Simulation summary

Q: What does DFT (r2SCAN) give for an In atom (neighbours O at 2.11, 2.12, 2.15 and 2.21 Å; nearest metal Ga at 3.24 Å; 2.31 Å from the defect) with the most spin in its sphere at an O vacancy (charge +1; the missing O was bonded to 3 In and 1 Zn; nearest metals In at 2.3 Å, Zn at 2.5 Å, In at 2.5 Å, In at 2.6 Å and In at 3.0 Å) in amorphous In-Ga-Zn-O (In:Ga:Zn = 1:3:6) (remark: not checked against measurements; a learned potential made the glass; it may ionize in a larger cell; this method's Ga and In couplings were 30 to 70% too small in two measured radicals; the isotropic part lacks core polarization; this form is never the stable one in HSE06)?
A: The isotropic ¹¹⁵In hyperfine coupling is 3017 MHz, the principal ¹¹⁵In hyperfine value (smallest in size) is 2977 MHz, the principal ¹¹⁵In hyperfine value (middle in size) is 2980 MHz and the principal ¹¹⁵In hyperfine value (largest in size) is 3094 MHz.

Q: What does LAK on r2SCAN geometries give for an In atom (neighbours O at 2.05, 2.05, 2.10, 2.17 and 2.35 Å; nearest metal In at 3.29 Å; 4.83 Å from the defect) at an O vacancy (charge +1; the missing O was bonded to 3 In and 1 Ga; nearest metals In at 1.9 Å, Ga at 2.2 Å, In at 2.7 Å, In at 3.4 Å and In at 3.6 Å) in amorphous In-Ga-Zn-O (In:Ga:Zn = 2:1:1) (remark: not checked against measurements; a learned potential made the glass; the isotropic part lacks core polarization; this form is never the stable one in HSE06)?
A: The isotropic ¹¹⁵In hyperfine coupling is 127 MHz, the principal ¹¹⁵In hyperfine value (smallest in size) is 123 MHz, the principal ¹¹⁵In hyperfine value (middle in size) is 123 MHz and the principal ¹¹⁵In hyperfine value (largest in size) is 137 MHz.

Task: estimate the LAK on r2SCAN geometries result for an In atom (neighbours O at 2.06, 2.12, 2.17, 2.20, 2.35 and 2.43 Å; nearest metal In at 3.25 Å; 5.93 Å from the defect) at an O vacancy holding one H (charge 0; as H on metal; the missing O was bonded to 4 In; nearest metals In at 1.9 Å, In at 2.3 Å, Zn at 2.6 Å, In at 2.8 Å and In at 2.9 Å) in amorphous In-Ga-Zn-O (In:Ga:Zn = 10:1:1) (remark: not checked against measurements; a learned potential made the glass; it may ionize in a larger cell; the isotropic part lacks core polarization; this form is never the stable one in HSE06).
Answer: isotropic ¹¹⁵In hyperfine coupling 92.0 MHz, principal ¹¹⁵In hyperfine value (smallest in size) 89.0 MHz, principal ¹¹⁵In hyperfine value (middle in size) 89.0 MHz and principal ¹¹⁵In hyperfine value (largest in size) 98.0 MHz

Task: estimate the DFT (r2SCAN) result for an In atom (neighbours O at 2.14, 2.17, 2.18, 2.19, 2.24 and 2.32 Å; nearest metal Ga at 3.10 Å; 4.77 Å from the defect) at an O vacancy holding one H (charge 0; as H on metal; the missing O was bonded to 2 In and 1 Ga; nearest metals Ga at 1.6 Å, In at 2.2 Å, In at 2.7 Å, Ga at 3.1 Å and Ga at 3.4 Å) in non-crystalline In-Ga oxide of metal composition In:Ga = 1:2 (remark: not checked against measurements; a learned potential made the glass; this method's Ga and In couplings were 30 to 70% too small in two measured radicals; the isotropic part lacks core polarization; this form is never the stable one in HSE06).
Answer: isotropic ¹¹⁵In hyperfine coupling 103 MHz, principal ¹¹⁵In hyperfine value (smallest in size) 101 MHz, principal ¹¹⁵In hyperfine value (middle in size) 101 MHz and principal ¹¹⁵In hyperfine value (largest in size) 109 MHz

Q: What does HSE06 on r2SCAN geometries give for an In atom (neighbours O at 2.09, 2.11, 2.18, 2.20 and 2.31 Å; nearest metal Ga at 2.86 Å; 2.78 Å from the defect) at an O vacancy (charge +1; the missing O was bonded to 2 In, 1 Ga and 1 Zn; nearest metals In at 1.9 Å, Zn at 2.3 Å, In at 2.8 Å, Ga at 3.3 Å and Ga at 3.4 Å) in a-InGaZnO4 (cooling rate 270 K/ps) (remark: not checked against measurements; a learned potential made the glass; it may ionize in a larger cell; this method's Ga and In couplings were 30 to 70% too small in two measured radicals; the isotropic part lacks core polarization; this form is never the stable one in HSE06)?
A: The isotropic ¹¹⁵In hyperfine coupling is 123 MHz, the principal ¹¹⁵In hyperfine value (smallest in size) is 121 MHz, the principal ¹¹⁵In hyperfine value (middle in size) is 122 MHz and the principal ¹¹⁵In hyperfine value (largest in size) is 125 MHz.

Q: What does DFT (r2SCAN) give for an In atom (neighbours O at 2.05, 2.07, 2.10, 2.13 and 2.32 Å; nearest metal In at 3.20 Å; 4.96 Å from the defect) at an O vacancy holding one H (charge 0; as H on metal; the missing O was bonded to 2 Ga and 1 Zn; nearest metals Ga at 1.7 Å, Ga at 1.8 Å, Zn at 2.0 Å, Ga at 3.5 Å and Zn at 3.6 Å) in amorphous In-Ga-Zn-O (In:Ga:Zn = 1:3:2) (remark: not checked against measurements; a learned potential made the glass; this method's Ga and In couplings were 30 to 70% too small in two measured radicals; the isotropic part lacks core polarization; this form is never the stable one in HSE06)?
A: The isotropic ¹¹⁵In hyperfine coupling is 81.9 MHz, the principal ¹¹⁵In hyperfine value (smallest in size) is 78.1 MHz, the principal ¹¹⁵In hyperfine value (middle in size) is 78.2 MHz and the principal ¹¹⁵In hyperfine value (largest in size) is 89.4 MHz.

Q: What does HSE06 on r2SCAN geometries give for an In atom (neighbours O at 2.05, 2.07, 2.16 and 2.23 Å; nearest metal Zn at 2.98 Å; 2.13 Å from the defect) with the most spin in its sphere at an O vacancy (charge +1; the missing O was bonded to 1 In, 1 Ga and 1 Zn; nearest metals In at 2.1 Å, Zn at 2.2 Å, Ga at 2.5 Å, Zn at 3.4 Å and Zn at 3.5 Å) in amorphous In-Ga-Zn oxide (In:Ga:Zn = 2:1:2) (remark: not checked against measurements; a learned potential made the glass; it may ionize in a larger cell; this method's Ga and In couplings were 30 to 70% too small in two measured radicals; the isotropic part lacks core polarization; this form is never the stable one in HSE06)?
A: The isotropic ¹¹⁵In hyperfine coupling is 3209 MHz, the principal ¹¹⁵In hyperfine value (smallest in size) is 3122 MHz, the principal ¹¹⁵In hyperfine value (middle in size) is 3125 MHz and the principal ¹¹⁵In hyperfine value (largest in size) is 3381 MHz.

Q: What does DFT (r2SCAN) give for an In atom (neighbours O at 2.05, 2.08, 2.14, 2.19 and 2.29 Å; nearest metal Zn at 2.97 Å; 2.9 Å from the defect) at interstitial H (charge 0; as H on metal; nearest metals Zn at 1.8 Å, Zn at 1.8 Å, In at 2.9 Å, In at 3.0 Å and Zn at 3.2 Å) in non-crystalline In-Zn oxide of metal composition In:Zn = 1:1 (remark: a learned potential made the glass; the structure isn't a minimum in HSE06; this method's Ga and In couplings were 30 to 70% too small in two measured radicals; the isotropic part lacks core polarization; this form is never the stable one in HSE06)?
A: The isotropic ¹¹⁵In hyperfine coupling is -49.3 MHz, the principal ¹¹⁵In hyperfine value (smallest in size) is -47.5 MHz, the principal ¹¹⁵In hyperfine value (middle in size) is -48.5 MHz and the principal ¹¹⁵In hyperfine value (largest in size) is -51.9 MHz.

Task: estimate the DFT (r2SCAN) result for an In atom (neighbours O at 2.08, 2.20, 2.25, 2.32, 2.33 and 2.34 Å; nearest metal Ga at 3.04 Å; 4.57 Å from the defect) at an O vacancy (charge +1; the missing O was bonded to 2 In and 2 Ga; nearest metals Ga at 1.9 Å, In at 2.3 Å, Ga at 2.5 Å, In at 2.8 Å and In at 3.6 Å) in amorphous In-Ga-Zn-O (In:Ga:Zn = 2:3:1) (remark: not checked against measurements; a learned potential made the glass; it may ionize in a larger cell; this method's Ga and In couplings were 30 to 70% too small in two measured radicals; the isotropic part lacks core polarization; this form is never the stable one in HSE06).
Answer: isotropic ¹¹⁵In hyperfine coupling 74.3 MHz, principal ¹¹⁵In hyperfine value (smallest in size) 73.5 MHz, principal ¹¹⁵In hyperfine value (middle in size) 73.6 MHz and principal ¹¹⁵In hyperfine value (largest in size) 75.8 MHz

Q: What does DFT (r2SCAN) give for an In atom (neighbours O at 2.08, 2.09, 2.09 and 2.11 Å; nearest metal Zn at 2.99 Å; 2.49 Å from the defect) at an O vacancy (charge +1; the missing O was bonded to 1 In and 4 Zn; nearest metals Zn at 2.0 Å, Zn at 2.0 Å, Zn at 2.0 Å, In at 2.5 Å and Zn at 2.7 Å) in non-crystalline In-Zn oxide of metal composition In:Zn = 1:5 (remark: not checked against measurements; a learned potential made the glass; it may ionize in a larger cell; this method's Ga and In couplings were 30 to 70% too small in two measured radicals; the isotropic part lacks core polarization; this form is never the stable one in HSE06)?
A: The isotropic ¹¹⁵In hyperfine coupling is 121 MHz, the principal ¹¹⁵In hyperfine value (smallest in size) is 116 MHz, the principal ¹¹⁵In hyperfine value (middle in size) is 116 MHz and the principal ¹¹⁵In hyperfine value (largest in size) is 133 MHz.

Task: estimate the LAK on r2SCAN geometries result for an In atom (neighbours O at 2.06, 2.15, 2.18 and 2.24 Å; nearest metal Ga at 3.04 Å; 3.74 Å from the defect) with the most spin in its sphere at an O vacancy holding one H (charge 0; as H on metal; the missing O was bonded to 3 Ga; nearest metals Ga at 1.8 Å, Ga at 2.1 Å, Ga at 2.3 Å, Ga at 3.2 Å and Ga at 3.3 Å) in non-crystalline In-Ga oxide of metal composition In:Ga = 1:5 (remark: not checked against measurements; a learned potential made the glass; it may ionize in a larger cell; the isotropic part lacks core polarization; this form is never the stable one in HSE06).
Answer: isotropic ¹¹⁵In hyperfine coupling 2676 MHz, principal ¹¹⁵In hyperfine value (smallest in size) 2606 MHz, principal ¹¹⁵In hyperfine value (middle in size) 2616 MHz and principal ¹¹⁵In hyperfine value (largest in size) 2806 MHz

Q: What does LAK on r2SCAN geometries give for an In atom (neighbours O at 2.11, 2.15, 2.17, 2.19 and 2.20 Å; H at 2.39 Å; nearest metal In at 3.28 Å; 2.39 Å from the defect) at interstitial H (charge 0; as H on metal; nearest metals Zn at 1.7 Å, In at 2.4 Å, Zn at 2.8 Å, In at 2.9 Å and Zn at 3.1 Å) in non-crystalline In-Zn oxide of metal composition In:Zn = 1:2 (remark: a learned potential made the glass; the structure isn't a minimum in HSE06; the isotropic part lacks core polarization; this form is never the stable one in HSE06)?
A: The isotropic ¹¹⁵In hyperfine coupling is -93.0 MHz, the principal ¹¹⁵In hyperfine value (smallest in size) is -83.0 MHz, the principal ¹¹⁵In hyperfine value (middle in size) is -98.0 MHz and the principal ¹¹⁵In hyperfine value (largest in size) is -98.0 MHz.

Q: What does HSE06 on r2SCAN geometries give for an In atom (neighbours O at 2.06, 2.12, 2.16, 2.18 and 2.24 Å; nearest metal Zn at 2.92 Å; 4.49 Å from the defect) at interstitial H (charge 0; as a hydroxyl; nearest metals Ga at 2.1 Å, Ga at 2.4 Å, Zn at 2.4 Å, Ga at 2.6 Å and Ga at 3.3 Å) in amorphous In-Ga-Zn-O (In:Ga:Zn = 1:4:1) (remark: not checked against measurements; a learned potential made the glass; it may ionize in a larger cell; this method's Ga and In couplings were 30 to 70% too small in two measured radicals; the isotropic part lacks core polarization; this form is never the stable one in HSE06)?
A: The isotropic ¹¹⁵In hyperfine coupling is 34.6 MHz, the principal ¹¹⁵In hyperfine value (smallest in size) is 34.3 MHz, the principal ¹¹⁵In hyperfine value (middle in size) is 34.7 MHz and the principal ¹¹⁵In hyperfine value (largest in size) is 34.9 MHz.

Q: What does DFT (r2SCAN) give for an In atom (neighbours O at 2.04, 2.12, 2.13, 2.30, 2.36 and 2.38 Å; nearest metal Zn at 2.99 Å; 3.72 Å from the defect) at an O vacancy (charge +1; the missing O was bonded to 1 In and 3 Zn; nearest metals Zn at 1.9 Å, In at 1.9 Å, Zn at 2.3 Å, Zn at 2.5 Å and Zn at 3.5 Å) in amorphous In-Ga-Zn-O (In:Ga:Zn = 1:1:2) (remark: not checked against measurements; a learned potential made the glass; this method's Ga and In couplings were 30 to 70% too small in two measured radicals; the isotropic part lacks core polarization; this form is never the stable one in HSE06)?
A: The isotropic ¹¹⁵In hyperfine coupling is 19.1 MHz, the principal ¹¹⁵In hyperfine value (smallest in size) is 17.5 MHz, the principal ¹¹⁵In hyperfine value (middle in size) is 18.3 MHz and the principal ¹¹⁵In hyperfine value (largest in size) is 21.6 MHz.

Q: What does DFT (r2SCAN) give for an In atom (neighbours O at 2.10, 2.12, 2.23, 2.23, 2.24, 2.40 and 2.60 Å; nearest metal Ga at 3.00 Å; 4.77 Å from the defect) at an O vacancy (charge +1; the missing O was bonded to 3 In and 1 Ga; nearest metals Ga at 2.1 Å, In at 2.1 Å, In at 2.3 Å, In at 2.5 Å and Ga at 3.3 Å) in amorphous In-Ga oxide (In:Ga = 1:1) (remark: not checked against measurements; a learned potential made the glass; this method's Ga and In couplings were 30 to 70% too small in two measured radicals; the isotropic part lacks core polarization; this form is never the stable one in HSE06)?
A: The isotropic ¹¹⁵In hyperfine coupling is 131 MHz, the principal ¹¹⁵In hyperfine value (smallest in size) is 129 MHz, the principal ¹¹⁵In hyperfine value (middle in size) is 129 MHz and the principal ¹¹⁵In hyperfine value (largest in size) is 136 MHz.

Task: estimate the LAK on r2SCAN geometries result for an In atom (neighbours O at 2.11, 2.13, 2.15, 2.21, 2.22 and 2.37 Å; nearest metal Ga at 3.05 Å; 4.21 Å from the defect) at interstitial H (charge 0; as H on metal; nearest metals Zn at 1.7 Å, Ga at 2.5 Å, In at 2.8 Å, Ga at 2.9 Å and In at 2.9 Å) in amorphous In-Ga-Zn-O (In:Ga:Zn = 3:2:1) (remark: a learned potential made the glass; the isotropic part lacks core polarization; this form is never the stable one in HSE06).
Answer: isotropic ¹¹⁵In hyperfine coupling -57.1 MHz, principal ¹¹⁵In hyperfine value (smallest in size) -55.3 MHz, principal ¹¹⁵In hyperfine value (middle in size) -57.6 MHz and principal ¹¹⁵In hyperfine value (largest in size) -58.3 MHz

Task: estimate the LAK on r2SCAN geometries result for an In atom (neighbours O at 2.03, 2.03, 2.08 and 2.12 Å; nearest metal Zn at 3.13 Å; 2.14 Å from the defect) at an O vacancy (charge +1; the missing O was bonded to 1 In and 3 Zn; nearest metals Zn at 1.7 Å, Zn at 1.9 Å, In at 2.1 Å, Zn at 2.5 Å and Ga at 3.6 Å) in amorphous In-Ga-Zn-O (In:Ga:Zn = 1:1:4) (remark: not checked against measurements; a learned potential made the glass; it may ionize in a larger cell; the isotropic part lacks core polarization; this form is never the stable one in HSE06).
Answer: isotropic ¹¹⁵In hyperfine coupling 320 MHz, principal ¹¹⁵In hyperfine value (smallest in size) 294 MHz, principal ¹¹⁵In hyperfine value (middle in size) 299 MHz and principal ¹¹⁵In hyperfine value (largest in size) 369 MHz

Q: What does LAK on r2SCAN geometries give for the metal with the most spin at an O vacancy holding one H (charge 0; with one electron trapped on metals) in amorphous In-Ga-Zn-O (In:Ga:Zn = 3:1:1) (remark: not checked against measurements; a learned potential made the glass; the isotropic part lacks core polarization; such forms are almost never the stable ones; some sites may ionize in a larger cell)?
A: The isotropic ¹¹⁵In hyperfine coupling (mean over 4 sites where that is In) is 3598 MHz, the isotropic ¹¹⁵In hyperfine coupling (lowest of 4 sites where that is In) is 2417 MHz, the isotropic ¹¹⁵In hyperfine coupling (highest of 4 sites where that is In) is 4831 MHz and the scatter (1σ) of the isotropic ¹¹⁵In hyperfine coupling (over 4 sites where that is In) is 1310 MHz.

Task: estimate the HSE06 on r2SCAN geometries result for an In atom (neighbours O at 2.05, 2.05 and 2.14 Å; nearest metal Zn at 3.34 Å; 1.96 Å from the defect) with the most spin in its sphere at an O vacancy holding one H (charge 0; as H on metal; the missing O was bonded to 2 In and 2 Zn; nearest metals In at 2.0 Å, Zn at 2.0 Å, In at 2.2 Å, Zn at 2.7 Å and Ga at 3.6 Å) in amorphous In-Ga-Zn-O (In:Ga:Zn = 5:1:6) (remark: not checked against measurements; a learned potential made the glass; this method's Ga and In couplings were 30 to 70% too small in two measured radicals; the isotropic part lacks core polarization; this form is never the stable one in HSE06).
Answer: isotropic ¹¹⁵In hyperfine coupling 4842 MHz, principal ¹¹⁵In hyperfine value (smallest in size) 4720 MHz, principal ¹¹⁵In hyperfine value (middle in size) 4723 MHz and principal ¹¹⁵In hyperfine value (largest in size) 5084 MHz

Task: estimate the HSE06 on r2SCAN geometries result for an In atom (neighbours O at 2.06, 2.11, 2.13, 2.14 and 2.33 Å; nearest metal In at 3.16 Å; 5.13 Å from the defect) at an O vacancy (charge +1; the missing O was bonded to 1 Ga and 2 Zn; nearest metals Ga at 1.8 Å, Zn at 2.0 Å, Zn at 2.2 Å, In at 2.9 Å and Ga at 3.4 Å) in amorphous In-Ga-Zn-O (In:Ga:Zn = 5:1:3) (remark: not checked against measurements; a learned potential made the glass; this method's Ga and In couplings were 30 to 70% too small in two measured radicals; the isotropic part lacks core polarization; this form is never the stable one in HSE06).
Answer: isotropic ¹¹⁵In hyperfine coupling 48.2 MHz, principal ¹¹⁵In hyperfine value (smallest in size) 46.3 MHz, principal ¹¹⁵In hyperfine value (middle in size) 46.6 MHz and principal ¹¹⁵In hyperfine value (largest in size) 51.8 MHz

Task: estimate the DFT (r2SCAN) result for an In atom (neighbours O at 2.15, 2.16, 2.18, 2.26, 2.28 and 2.31 Å; nearest metal In at 3.14 Å; 2.4 Å from the defect) at an O vacancy holding one H (charge 0; as H on metal; the missing O was bonded to 1 In and 2 Ga; nearest metals In at 1.9 Å, Zn at 2.0 Å, In at 2.4 Å, In at 2.5 Å and Ga at 3.4 Å) in amorphous In-Ga-Zn-O (In:Ga:Zn = 4:1:1) (remark: not checked against measurements; a learned potential made the glass; the structure isn't a minimum in HSE06; this method's Ga and In couplings were 30 to 70% too small in two measured radicals; the isotropic part lacks core polarization; this form is never the stable one in HSE06).
Answer: isotropic ¹¹⁵In hyperfine coupling -33.3 MHz, principal ¹¹⁵In hyperfine value (smallest in size) -32.0 MHz, principal ¹¹⁵In hyperfine value (middle in size) -33.4 MHz and principal ¹¹⁵In hyperfine value (largest in size) -34.4 MHz

Task: estimate the HSE06 on r2SCAN geometries result for an In atom (neighbours O at 2.05, 2.12, 2.15 and 2.35 Å; nearest metal In at 3.25 Å; 1.46 Å from the defect) with the most spin in its sphere at an O vacancy (charge +1; the missing O was bonded to 3 In; nearest metals In at 1.5 Å, In at 1.9 Å, In at 3.4 Å, Zn at 3.5 Å and In at 3.5 Å) in non-crystalline In-Zn oxide of metal composition In:Zn = 2:1 (remark: not checked against measurements; a learned potential made the glass; it may ionize in a larger cell; this method's Ga and In couplings were 30 to 70% too small in two measured radicals; the isotropic part lacks core polarization; this form is never the stable one in HSE06).
Answer: isotropic ¹¹⁵In hyperfine coupling 2457 MHz, principal ¹¹⁵In hyperfine value (smallest in size) 2373 MHz, principal ¹¹⁵In hyperfine value (middle in size) 2378 MHz and principal ¹¹⁵In hyperfine value (largest in size) 2620 MHz

Task: estimate the DFT (r2SCAN) result for an In atom (neighbours O at 2.09, 2.13, 2.15, 2.15 and 2.23 Å; nearest metal Zn at 3.01 Å; 4.16 Å from the defect) at an O vacancy (charge +1; the missing O was bonded to 2 In, 1 Ga and 1 Zn; nearest metals In at 2.4 Å, In at 2.4 Å, Zn at 2.5 Å, Ga at 2.7 Å and Ga at 3.2 Å) in amorphous In-Ga-Zn oxide (In:Ga:Zn = 2:1:3) (remark: not checked against measurements; a learned potential made the glass; it may ionize in a larger cell; this method's Ga and In couplings were 30 to 70% too small in two measured radicals; the isotropic part lacks core polarization; this form is never the stable one in HSE06).
Answer: isotropic ¹¹⁵In hyperfine coupling 61.1 MHz, principal ¹¹⁵In hyperfine value (smallest in size) 59.1 MHz, principal ¹¹⁵In hyperfine value (middle in size) 59.8 MHz and principal ¹¹⁵In hyperfine value (largest in size) 64.3 MHz

Q: What does HSE06 on r2SCAN geometries give for an In atom (neighbours O at 2.01, 2.07, 2.08 and 2.13 Å; nearest metal In at 3.19 Å; 2.87 Å from the defect) at an O vacancy (charge +1; the missing O was bonded to 3 In and 1 Zn; nearest metals In at 1.7 Å, Zn at 2.4 Å, In at 2.7 Å, In at 2.9 Å and In at 2.9 Å) in non-crystalline In-Zn oxide of metal composition In:Zn = 5:1 (remark: not checked against measurements; a learned potential made the glass; it may ionize in a larger cell; this method's Ga and In couplings were 30 to 70% too small in two measured radicals; the isotropic part lacks core polarization; this form is never the stable one in HSE06)?
A: The isotropic ¹¹⁵In hyperfine coupling is 183 MHz, the principal ¹¹⁵In hyperfine value (smallest in size) is 181 MHz, the principal ¹¹⁵In hyperfine value (middle in size) is 182 MHz and the principal ¹¹⁵In hyperfine value (largest in size) is 185 MHz.